r2SCAN+rVV10 predicts that 1T-CrTe2 has a crystallographic density D_x of 6.54 g/cc, a ΔE vs. competing phases of 18 meV atom⁻¹, a cohesive energy E_c of 3.28 eV/atom and a total density of states (TDOS) at E_F of 0.43 per eV per atom.
r2SCAN+DMFT at 600 K with a fixed double counting predicts that Mn10Ge3Si3 (P-62m) has a light transmittance τ_v (metal film, thickness 10 nm, DMFT) of 31 %, a paramagnetic gap from the DMFT optics calculation of 0.0 eV, a ratio of DMFT to DFT optical spectral weight up to 0.5 eV of 98 %, a DMFT-calculated linear absorption coefficient for 5000 nm light of 24.1 per μm, a DMFT reflectance at 5000 nm of 81 % and a solar absorptance α_s of a planar surface (DMFT) of 48.5 %.
HSE06 predicts that CdGaSbTe (R3m) has a theoretical electronic band gap of 0.69 eV.
r2SCAN gives La3AlTe6 (Cmc21) a volume per atom of 36.5 Å³/atom.
isotropic Eliashberg theory in r2SCAN predicts that Sc3Ge7 (Cmmm) has a superconducting transition temperature from isotropic Eliashberg theory of 1.4 K.
r2SCAN+rVV10 gives Cu3TaTe2S2 (No. 35) a volume per atom of 22.9 Å³/atom.
r2SCAN gives Fe2VAl (Fm-3m) a TDDFT absorption depth at 30.4 nm of 24.4 nm, a TDDFT absorption depth at 58.4 nm of 8.5 nm, a TD-DFT reflectivity R at λ = 30.4 nm of 0.31 % and a TD-DFT reflectivity R at λ = 58.4 nm of 17.6 %.
r2SCAN gives CaTiAs2 (No. 166) a shear modulus of elasticity of 48 GPa and a modulus of elasticity in tension of 119 GPa.